First-principles data

r2SCAN+rVV10 with PBEsol's Born charges and ε∞ predicts that perovskite (SrTiO3)_4 containing 3 substitutional Ba at Sr positions (lowest arrangement found, (001) film at 0% biaxial strain, space group Pm, pseudocubic axes a ≤ b, single domain at 0 K and fixed strain) (remark: this method missed its lab check; for one orientation of the dopants; seems to include a switch that may be irreversible; the cell is polar, so this may be a frozen ferroelectric's response; omits the quantum motion that keeps real SrTiO3 non-polar) has a permittivity between fields of ±1 MV/cm (normal to the film) of 277, a polarization induced by 1 MV/cm (normal to the film, in the stiffer sense) of 4.93 μC/cm² and an energy density stored at 1 MV/cm (normal to the film, in the stiffer sense) of 2.31 J/cm³.

r2SCAN+rVV10 predicts that an isolated Rh adatom at an W-alloyed B-type step edge on Rh(111) (W in alternate edge sites) (remark: this method missed its lab check on metal adatoms; the slab's magnetism may be an artefact; the added element's arrangement is assumed) has an adsorption energy at the step's foot, from the free atom (negative if bound) of -5.649 eV.

r2SCAN+rVV10 gives the reaction PH3(g) → PH2* + H* (dissociative adsorption; PH2 goes to the Si rest atom and H to the Si adatom) at an adatom and the nearest rest atom (bare Si and bare Si) on clean Si(111)-2×2 adatom surface (1.54 nm² simulation cell) (remark: the path was followed in a higher electronic state; the surface has already gained unpaired spins) a zero-point correction to the activation barrier (from the adsorbed state) of -0.05 eV and a zero-point correction to the adsorption energy before reaction of 0.10 eV.

transition-state theory on optB88-vdW//r2SCAN+rVV10 gives the reaction [C4H12NSi]* + Mo(PhEt)2 → [C4H12NSi]Mo(PhEt)* + PhEt (Mo(PhEt)2 = bis(ethylbenzene)molybdenum) at a full inhibitor layer of bis(dimethylamino)dimethylsilane (bound by SiMe2(NMe2)2 + H* → SiC4H12N* + C2H7N; 1.8 per nm²) on a-Al2O3 (7.2 OH/nm²) (surface cell area 1.11 nm², p = 10 Pa) (remark: not checked against measurements; crowded by its periodic images; from a constrained structure, not a true saddle; one patch of a glass that a learned potential made; the slab has a lower form; with estimated vibrations) a log10 of the net rate per site in s⁻¹, ignoring competing reactions (150 °C) of -20.2, a log10 of the net rate per site in s⁻¹, ignoring competing reactions (250 °C) of -16.1 and a log10 of the net rate per site in s⁻¹, ignoring competing reactions (350 °C) of -13.3.

transition-state theory on optB88-vdW//r2SCAN+rVV10 gives the reaction O-H* + Mo(PhEt)2 → O-Mo(PhEt)(PhEt·H)* (Mo(PhEt)2 = bis(ethylbenzene)molybdenum) at a full inhibitor layer of bis(dimethylamino)dimethylsilane (bound by SiMe2(NMe2)2 + H* → SiC4H12N* + C2H7N; 2.1 per nm²), less one molecule per cell, on a-SiO2 (4.1 OH/nm²) (surface cell area 1.45 nm², p = 10 Pa) (remark: not checked against measurements; a lower path may exist; a spectator ligand has slipped on or left its metal; an unconfirmed saddle; one patch of a glass that a learned potential made; the reference layer relaxed to a lower form; the slab has a lower form; with estimated vibrations) a log10 of the net rate per site in s⁻¹, ignoring competing reactions (150 °C) of -17.1, a log10 of the net rate per site in s⁻¹, ignoring competing reactions (250 °C) of -14.1 and a log10 of the net rate per site in s⁻¹, ignoring competing reactions (350 °C) of -12.5.

r²SCAN gives SiGe (F-43m) with Bi replacing 1.56% of the Ge atoms (3.7×10²⁰ cm⁻³) (ordered alloy, periodically repeated neutral dopants, lattice constants fixed at the undoped r2SCAN values, no SOC) (remark: not checked against measurements) a band velocity relative to the undoped band's (corrected for the array's band folding, at the Fermi surface) of 1.01, a spectral weight kept by the unfolded band (at the Fermi surface) of 80 %, a share of the band on Bi (at the Fermi surface) of 6.0 % and a share of the band on the replaced atom before doping (at the Fermi surface) of 0.8 %.

r²SCAN gives Cu (Fm-3m) (compression ∥ [111], all other σij = 0) a true compressive stress (at 0.8% compressive strain) of 1.89 GPa, a true compressive stress (at 2% compressive strain) of 4.83 GPa, a true compressive stress (at 4% compressive strain) of 9.81 GPa, a true compressive stress (at 6% compressive strain) of 14.8 GPa, a true compressive stress (at 8% compressive strain) of 19.4 GPa and a true compressive stress (at 10% compressive strain) of 23.4 GPa.

PBEsol (partly with r2SCAN force constants) + T-matrix and Boltzmann transport gives a vacancy on N's site in BN (F-43m) (charge +1, no free-carrier scattering, 1e20 defects/cm³) (remark: the same calculation in r2SCAN missed its lab check on dopants that give free carriers; the defect's scattering is probably a little low; from a small supercell, whose images affect the defect strongly; a lower structure may have been missed; this charge state may not be the stable one) a lattice thermal conductivity at 200 K of 810 W/(m K), a lattice thermal conductivity at 400 K of 328 W/(m K) and a lattice thermal conductivity at 600 K of 260 W/(m K).

PBE0-D3(BJ)//ωB97X-D3(BJ) predicts that the gas-phase ion-pair formation e⁻ + Ru(acac)(CO)2 → Ru(CO)2⁺ + acac⁻ + e⁻ (acac: acetylacetonato) (remark: not checked against measurements) has a thermochemical threshold energy at 0 K of 9.11 eV.

HSE predicts that Ga4Ti2Zr (I4/mmm) (crystal structure from r2SCAN) has a product ρλ of resistivity and mean free path (constant mean free path, along a) of 19.6 ×10⁻¹⁶ Ω m², a product ρλ of resistivity and mean free path (constant mean free path, along c) of 8.72 ×10⁻¹⁶ Ω m² and a product ρλ of resistivity and mean free path (constant mean free path, from the conductivity's mean over directions) of 13.8 ×10⁻¹⁶ Ω m².

BEEF-vdW on rev-vdW-DF2 geometries predicts that an ordered monolayer of the carboxylic acid C5H10O2 (R-COOH → RCOO* + ½ H2, R = butyl) on adsorbate-free Co(0001) surface (grafting density 4.76 molecules/nm², 1 per simulation cell) (remark: not checked against measurements; uncertain by about 0.2 μB) has a change in the ferromagnetic slab's spin moment on coating of 0.0 μB per molecule.

r2SCAN+rVV10 gives perovskite (BaTiO3)_8 containing 4 substitutional Ca at Ba positions (one quasi-random cell, stress-free, space group Pmm2) (remark: not checked against measurements) an effective coordination number of Ca of 8.7, a largest displacement of Ca from its ideal site of 0.60 Å, a mean bond length of Ti of 1.928 Å, a shortest bond of Ti of 1.789 Å, an effective coordination number of Ti of 5.2 and a largest displacement of Ti from its ideal site of 0.30 Å.

r2SCAN-D4//ωB97X-D3(BJ) predicts that the gas-phase dissociation PhOMe → Ph + OCH3 (parent molecule: anisole) (remark: not checked against measurements) has a bond dissociation energy at 0 K of 3.98 eV.

BEEF-vdW on rev-vdW-DF2 geometries gives an ordered monolayer of the thiol C11H24OS (R-SH → RS* + H*, R = 11-hydroxyundecyl, H* on a surface anion) on adsorbate-free monoclinic WO3(001) surface (grafting density 1.84 molecules/nm², 1 per simulation cell) (remark: this kind of calculation missed its lab check; such changes were mostly too negative; protons moved, so the layer isn't quite the equation's product) a change in work function on coating (the step in the vacuum level, with no band bending) of -1.57 eV.

CCSD(T)//ωB97X-D3(BJ) predicts that the gas-phase electron-impact dissociative ionization TaF(NH2) + e⁻ → NH2⁺ + TaF + 2e⁻ (remark: not checked against measurements; a ground state's spin is unsure; spin-contaminated) has a thermochemical threshold energy at 0 K of 15.55 eV.

LAK on r2SCAN geometries predicts that an O atom (bonded to 2 In, 1 Ga and 1 Zn; 3.39 Å from the defect) at interstitial H (charge -1; as a hydroxyl; nearest metals Zn at 2.7 Å, In at 2.7 Å, Ga at 3.0 Å, Ga at 3.1 Å and In at 3.2 Å) in amorphous InGaZnO4 of low density (5.24 g/cm³) (remark: such values missed their lab check; a learned potential made the glass; metals trap two of the electrons, and in HSE06 such forms are almost never as stable as charge +1; includes a lasting rearrangement of the glass) has a quadrupole coupling C_Q of ¹⁷O of -1.95 MHz.

r2SCAN + spin-orbit coupling + Boltzmann transport with a constant mean free path predicts that Sn4La3 (Cmcm) (structure optimized with r2SCAN, axes chosen so that c > b > a) (remark: not checked against measurements) has a transverse orbital magnetoresistance Δρ/ρ (averaged over three axes, with field times mean free path at 100 T nm) of 2.8 %, a transverse orbital magnetoresistance Δρ/ρ (averaged over three axes, with field times mean free path at 1000 T nm) of 63 %, a longitudinal orbital magnetoresistance Δρ/ρ (averaged over three axes, with field times mean free path at 100 T nm) of 0.67 % and a longitudinal orbital magnetoresistance Δρ/ρ (averaged over three axes, with field times mean free path at 1000 T nm) of 7.8 %.

r²SCAN predicts that an In atom (bonded to 5 O at 2.04 to 2.33 Å) in amorphous In-Zn mixed oxide with a molar In-to-Zn ratio of 2:1 (no defects, quench #1) (remark: such values missed their lab check, which had only other elements; a learned potential made the glass) has a quadrupole coupling C_Q of ¹¹⁵In of -166 MHz and a field-gradient asymmetry η of 0.32.

harmonic transition-state theory on rev-vdW-DF2 predicts that the reaction CH2C(C)O* + O* → CHC(C)O* + OH* on the Mo(321) surface (remark: this method missed its lab check on barriers) has a log10 of the forward rate constant in s⁻¹ (200 °C, per site at unit coverages) of 0.4, a log10 of the forward rate constant in s⁻¹ (300 °C, per site at unit coverages) of 2.5, a log10 of the forward rate constant in s⁻¹ (400 °C, per site at unit coverages) of 4.1 and a log10 of the backward rate constant in s⁻¹ (300 °C, per site at unit coverages) of 4.9.

LAK on r2SCAN geometries gives an H atom (of a hydroxyl; nearest O at 1.004 and 1.58 Å; its O has Ga at 1.88 Å (which has 5 O), Ga at 1.95 Å (6 O)) at interstitial H (charge -1; as a hydroxyl; nearest metals Ga at 2.3 Å, Ga at 2.4 Å, In at 2.6 Å, Ga at 2.8 Å and Ga at 3.0 Å) in amorphous In-Ga mixed oxide with a molar In-to-Ga ratio of 1:5 (remark: such values missed their lab check, which had only other elements; a learned potential made the glass; metals trap two of the electrons, and in HSE06 such forms are almost never as stable as charge +1) a quadrupole coupling C_Q of ²H of 0.174 MHz and a field-gradient asymmetry η of 0.09.

rev-vdW-DF2 gives the (11-21) VSi2 surface (P6222) (outer planes as cut: VSi2/VSi2/VSi/Si at depths of 0.0/0.4/0.7/0.8 Å) (remark: not checked against measurements) a work function of 4.61 eV. When VSi2 (P6222) is measured, the work function is 3.2 eV (298 K).

harmonic transition-state theory on RPBE//rev-vdW-DF2 gives the elementary step Si3H8(ads) + Cl(ads) → SiH3SiH2SiH2(ads) + HCl(ads) on CsCl-type RuSi(110) with Ru/Si termination (remark: an adsorbate has partly split) a log10 of the forward rate constant in s⁻¹ (200 °C, per site at unit coverages) of 0.6, a log10 of the forward rate constant in s⁻¹ (300 °C, per site at unit coverages) of 2.6, a log10 of the forward rate constant in s⁻¹ (400 °C, per site at unit coverages) of 4.1 and a log10 of the backward rate constant in s⁻¹ (300 °C, per site at unit coverages) of 8.0.

PBE0-D3(BJ)/SMD//B3LYP-D4 predicts that H3PO4-mediated Al–O bond scission in the Al2O3 model cluster Al(OH)2(H2O)-OAl(OH)2(H2O) in water (explicit solvation by 3 extra H2O, etchant conc. 1 M, alternate mechanism to the lowest found, via initial addition of the new ligand to the metal) (remark: this method missed its lab check; the metal has fewer neighbors than in many solids, so may react far more easily than its film; the metal may hold too few waters; ωB97M-V's barriers on metals are below measured ones; forms with a further bridge, which can be much lower, were left out) has a Gibbs energy barrier at 25 °C (largest rise from the reactants or any minimum reached first) of 46.3 kJ/mol.

RPBE gives Ti6/Ru(0001) (non-reacted adsorption configuration) (remark: the same calculation in r2SCAN+rVV10 missed its lab check; a larger cell may hold a lower, longer shape) an energy of the heaped or upright form less the flat-lying form of 2.50 eV.

r²SCAN gives a Si dangling bond (backed by three Si) with added H near the interface of SiO2 on Si(001) (model 3) (0.9 Å from interface 2 on the Si side) (remark: one site in one model; this method missed its lab check) a Si-H bond length (charge state 0) of 1.481 Å, a harmonic Si-H stretch wavenumber (charge state 0) of 2237 cm-1, an anharmonic Si-H stretch wavenumber (charge state 0) of 2173 cm-1, a harmonic Si-D stretch wavenumber (charge state 0) of 1610 cm-1 and an anharmonic Si-D stretch wavenumber (charge state 0) of 1576 cm-1.

ωB97M-V/SMD//B3LYP-D4 predicts that the second transition state in the aqueous cleavage of the Ge-F bond of [GeF4-F]⁻ by acid hydrolysis with H3O⁺ (3 further explicit waters, etchant at 1 mol/L, associative path; at this point: Ge-F breaks and 2 H transfers) has a Ge-F Wiberg bond order (bond to the leaving group) of 0.09, an intrinsic atomic orbital charge on the central Ge of 1.90 e and an intrinsic atomic orbital charge on the leaving F of -0.53 e.

r2SCAN + a Boltzmann size-effect model gives CrB-type NiB ((010)-oriented single crystal, current in the (010) plane at 90° to [100], completely diffuse boundary scattering at the surfaces) (remark: not checked against measurements; its bulk resistivity comes from a calculation that missed its lab check) a square-wire resistivity at 295 K (5 nm wide) of 27.9 μΩ cm, a square-wire resistivity at 295 K (10 nm wide) of 17.7 μΩ cm and a square-wire resistivity at 295 K (20 nm wide) of 12.6 μΩ cm.

r2SCAN with HSE06 band edges predicts that interstitial Al (Al(i)) in rutile (TiO2) (using elemental reference phases for the atomic chemical potentials) (remark: a lower state may be missing; not checked against measurements) has a formation energy with Fermi level in mid gap of -5.76 eV and a most stable charge with Fermi level in mid gap of 3 e.

TASK on r2SCAN+rVV10 geometries gives a polar orthorhombic Hf0.5Zr0.5O2(001) thin film (space group Pca2_1) with silicon-terminated CoSi2(001) top and bottom electrodes shorted together (film: 12 cation layers of ordered alloy, electrodes: fluorite-type CoSi2 strained to film, model: abrupt and single-domain, polarization reference: cubic fluorite) (remark: not checked against measurements; the electrode is strained by up to 5.1%) an out-of-plane electric field in the film (negative if it opposes the polarization) of 0.1 MV/cm.

LAK on r2SCAN geometries predicts that an In atom (bonded to 6 O; 2.85 Å from the defect) at interstitial H (charge -1; as H on metal; nearest metals Zn at 1.6 Å, In at 1.9 Å, Ga at 2.8 Å, In at 2.9 Å and In at 2.9 Å) in amorphous indium gallium zinc oxide with an atomic ratio of In:Ga:Zn = 1:2:1 (remark: such values missed their lab check, which had only other elements; a learned potential made the glass; usually not the lowest form at this charge) has a quadrupole coupling C_Q of ¹¹⁵In of 147 MHz.

r2SCAN+rVV10 gives substitutional Cu on the Ga site (CuGa) in GaSb (remark: the spin is unsure) a unpaired electrons (charge 0) of 0.0, a unpaired electrons (charge -1) of 1, a unpaired electrons (charge -2) of 0.0 and a local moment on the Cu atom (charge -1, in its PAW sphere) of 0.08 μB.

r²SCAN predicts that substitutional Mg on the Hf site (MgHf) in monoclinic HfO2 (remark: this charge state isn't settled) has a Bader charge of the Mg atom (defect charge +1) of 1.77 e.